aminated monoclinic HfO2(001), with 3.8 bridging NH2 and 3.8 bridging OH per nm², reaction [C6H5N]H* + HfCl4 → [C6H5N]HfCl3* + HCl at a full inhibitor layer of aniline (bound by aniline + NH2* → C6H6N* + NH3; 3.8 per nm²), less one molecule per cell,, 1.06 nm² cell, gas at 10 Pa
functional: transition-state theory on r2SCAN+rVV10
remark: not checked against measurements; from a constrained structure, not a true saddle; the slab has a lower form; the true top may be higher; with estimated vibrations
log10 of the frequency factor for reaction of the adsorbed molecule in s⁻¹ at 250 °C: 13.1
decadic logarithm of the rate coefficient in s⁻¹ for reaction out of the adsorbed state at 250 °C: -0.2

bare W(110), reaction HfCl4 → HfCl3* + Cl* at a full inhibitor layer of (3-aminopropyl)triethoxysilane (bound by APTES → SiC7H18NO2* + C2H5O*; 1.3 per nm²), less one molecule per cell,, 1.48 nm² cell, gas at 10 Pa
functional: transition-state theory on optB88-vdW//r2SCAN+rVV10
remark: not checked against measurements; the product can fall back, so it assumes a further step that takes 1 s; with estimated vibrations
log10 of the net turnover frequency in s⁻¹ at 150 °C, neglecting competing reactions: -1.9
log10 of the net turnover frequency in s⁻¹ at 250 °C, neglecting competing reactions: -1.5
log10 of the net turnover frequency in s⁻¹ at 350 °C, neglecting competing reactions: -1.2